Calculated properties

[PET-OMat-S (machine-learned potential)] BaNiAs (P-6m2): bulk elastic modulus = 59 GPa
[PET-OMAD-S+D3(BJ) (machine-learned potential)] ordered Cs0.5K0.5NaTe (P-3m1): bulk elastic modulus = 18 GPa
[BEEF-vdW] TiAg2 (P6/mmm): bulk elastic modulus = 96 GPa
[PBEsol] Cu2ZnPbS4 (I-42m): bulk elastic modulus = 73 GPa
[PET-OMAD-S (machine-learned potential)] Hf2Zr4B3C (C2): bulk elastic modulus = 121 GPa
[SevenNet-0 (machine-learned potential)] SrCO3 (R3m): bulk elastic modulus = 48 GPa; vs observed: SrCO3 (strontianite, Pnma): bulk modulus 58 GPa (isothermal, pressure derivative assumed 4, DAC compression)
[PET-OMat-S (machine-learned potential)] Y3AgZn3Si2 (P-62m): bulk elastic modulus = 82 GPa
[SOGGA11] SrOs2O6 (P-31m): bulk elastic modulus = 82 GPa
[HISS] YZnSi (I41md): bulk elastic modulus = 94 GPa
[EAM (force field)] Ti2AgCu (P4mm) (remark: doubtful: it relaxed to a cell whose proportions differ from the given one's by over 8%): bulk elastic modulus = 97 GPa
[HSE06] Cu7Ga (Fm-3m): bulk elastic modulus = 128 GPa
[PET-OMat-S (machine-learned potential)] In3Ga4NAs6 (Cm): bulk elastic modulus = 59 GPa